Simulation summary

Q: What does DFT-r2SCAN give for the (001) surface of Mn2Pt6Ni (Fmmm) (5.8 Å film) (remark: not the ground state)?
A: The work function is 5.0 eV.

Task: estimate the DFT-r2SCAN result for Pd5Se (P-1).
Answer: bulk modulus 157 GPa

Q: What does MS-B86bl give for the (100) surface of Nb5Fe (Cmmm) (9.1 Å film)?
A: The magnetic moment is 0.1 μB/atom.

Q: What does DFT-r2SCAN give for TbRu2P2 (I4/mmm)?
A: The volume is 16 Å³/atom.

Task: estimate the DFT-r2SCAN result for a neutral Ag interstitial in Cs2ScAgF6 (Fm-3m) (40-atom cell).
Answer: largest shift of a host atom 1.261 Å

Task: estimate the RS-DDH result for Li2TlGaSe4 (I-4).
Answer: theoretical widest gap near the Fermi level 2.393 eV and theoretical gap between filled and empty levels 2.393 eV

Task: estimate the DFT-r2SCAN result for YbAgIn2 (Cmcm) (remark: doubtful: two programs disagree under PBEsol).
Answer: lattice constant b 10.86 Å and lattice constant c 7.460 Å

Task: estimate the DFT-HSE06 result for Au_Nb in Nb3Te4 (P6_3/m) (dopant: Au, 16.7%).
Answer: density of states within about 0.4 eV of the Fermi level 0.312 states/eV per atom

Q: What does DFT-r2SCAN give for V_P^{0} (4-fold site) in La2Ni4AlP3 (P-4m2) (cell size N_atoms = 30)?
A: The density of states within about 0.4 eV of the Fermi level is 0.647 states/eV per atom.

Q: What does HISS give for the (110) facet of HfZrBi (I4mm) (slab thickness = 10.6 Å) (remark: doubtful: it includes the strain energy of another functional's geometry)?
A: The surface energy is 1.4 J/m2.

Task: estimate the AM05 result for Si_As in H2InAsO5 (P-1) (1/4 substitution).
Answer: net spin moment of the cell 1 μB and largest spin moment on one atom 0.512 μB

Task: estimate the DFT-PBEsol result for Fe6Ga2Al (C2/m) (remark: without LO-TO splitting).
Answer: highest zone-center phonon 371 cm-1

Q: What does DFT-r2SCAN give for Sc2TaNbO8 (I-4) (remark: doubtful: it includes the strain energy of another functional's geometry)?
A: The energy of mixing from ScNbO4 and ScTaO4 in the I41/a structure is 0.179 meV/atom.

Task: estimate the revTPSS result for Mg_Ni^{0} in MgScNi4 (F-43m) (cell size N_atoms = 24).
Answer: density of states within about 0.4 eV of the Fermi level 0.745 states/eV per atom

Task: estimate the DFT-HSE06 result for a neutral Hf vacancy (5-fold site) in Hf5Pt3 (P63/mcm) (32-atom cell, Hf-rich) (remark: doubtful: it includes the strain energy of another functional's geometry).
Answer: formation energy 3.8 eV

Task: estimate the DFT-r2SCAN result for Fe_Cu in Hf4CuZn (P4/mmm) (1/4 substitution).
Answer: lattice constant a 3.179 Å, lattice constant c 11.19 Å, mean distance from the doped site to its 12 nearest neighbours 2.919 Å and change in volume per atom -0.529 %

Task: estimate the MACE-MPA-0 (machine-learned potential) result for CaSc4Ni5 (P4/mmm).
Answer: lowest optical phonon at the zone centre (negative if imaginary) 47.08 cm⁻¹

Q: What does PET-OMat-S (machine-learned potential) give for the (001) surface of MnCoGe (Pnma) (14.0 Å film)?
A: The surface energy is 2.1 J/m2.

Task: estimate the DFT-r2SCAN result for V_Au^{0} (13-fold site) in MgAu8Al2 (P-1) (vs. pure elements, 33 atoms/cell).
Answer: formation energy 0.5 eV

Task: estimate the DFT-r2SCAN result for the (11-20) surface of PdNi5 (P-6m2) (7.6 Å film).
Answer: mean distance to the nearest neighbour 2.386 Å, distance between the film's outermost nuclei 7.019 Å and shortest distance between two atoms 2.315 Å

Q: What does DFT-HSE06 give for F substituting for O (2-fold site) in PdHgRh2O6 (Cmmm) (1 in 18)?
A: The density of states within about 0.4 eV of the Fermi level is 0.249 states/eV per atom.

Q: What does DFT-r2SCAN give for Zn_Al in strontium thioaluminate (SrAl2S4) (Cccm) (1/12 substitution)?
A: The substitution energy is 2.9 eV.

Task: estimate the PET-OMat-S (machine-learned potential) result for PtAu5Cu6 (Immm).
Answer: shear modulus (Hill average) 40.09 GPa, Young's modulus (Hill average) 110.3 GPa, Poisson's ratio (Hill average) 0.376, longitudinal speed of sound in a polycrystal 3.702 km/s, transverse speed of sound in a polycrystal 1.649 km/s and elastic Debye temperature 226.4 K

Q: What does WC give for PtNiSi2 (P2_1/m)?
A: The density of states within about 0.4 eV of the Fermi level is 0.314 states/eV per atom.

Q: What does DFT-PBEsol give for the (10-11) facet of AlB2-type zirconium diboride (P6/mmm) (slab thickness = 6.5 Å)?
A: The work function is 4.1 eV.
In experiments on ZrB2 (P6/mmm), the work function is 3.7 eV (probably effective work function, thermionic emission).

Task: estimate the DFT (LDA) result for TiFeH (Pmma).
Answer: density of states within about 0.4 eV of the Fermi level 0.634 states/eV per atom

Task: estimate the DFT-HSE06 result for the (110) surface of BaPo (Fm-3m) (7.5 Å film).
Answer: theoretical smallest direct gap 1.317 eV

Task: estimate the SG4 result for the (10-10) surface of MgAu4Zn2Al (R-3m) (6.5 Å film).
Answer: density of states within about 0.2 eV of the Fermi level 0.363 states/eV per atom

Q: What does DFT-HSE06 give for Ta_Zr (site 2 of 3) in ordered Hf0.625Zr0.375C (P3m1) (1/9 substitution) (remark: doubtful: it includes the strain energy of another functional's geometry)?
A: The substitution energy is 0.5 eV.

Q: What does DFT-PBEsol give for Cs3CrF6 (Fm-3m)?
A: The formation energy is -2.8 eV/atom.

Task: estimate the DFT-HSE06 result for the (100) facet of TiVAl2 (I4/mmm) (slab thickness = 7.7 Å).
Answer: theoretical band gap 0.0 eV

Task: estimate the r²SCAN+rVV10 result for the (101) facet of VNi (P4/nmm) (slab thickness = 10.3 Å).
Answer: surface energy 3.5 J/m2